* CrW7(P2O7)8 (space group P-1, #2): r2SCAN+U (remark: the magnetic order is undecided) site magnetic moment (max.) 2.41 μ_B, μ0M 0.04 T, ferromagnetic stabilization energy relative to the lowest competing magnetic order 0.0 meV per magnetic atom